DFT results

- hexagonal Ga1 Hf2 N1 (P63/mmc, no. 194): the Boltzmann equation for a metal (on r²SCAN's electron-phonon coupling, with PBEsol's spin-orbit correction) electron mean free path λ at 300 K (r2SCAN, with any SOC correction) 7.2 nm, phonon contribution to the electrical resistivity at 300 K 25.96 μΩ·cm, 300 K resistivity of 8-nm-wide square nanowires from r2SCAN, corrected for spin-orbit interaction where applicable 39.7 μΩ·cm, τ_Drude (300 K, r2SCAN, SOC-corrected where applicable) 11.0 fs, resistivity anisotropy ρ_max/ρ_min (r2SCAN, with any spin-orbit correction) 1.63, phonon-limited resistivity at 300 K along the most conductive direction (r2SCAN, with any spin-orbit correction) 22.62 μΩ·cm
- triclinic Bi2 Li4 O5 (P-1, no. 2): AMSET (on r²SCAN's bands) μn (photodiode) 6.8 cm²/Vs, photodiode hole mobility μh 5.7 cm²/Vs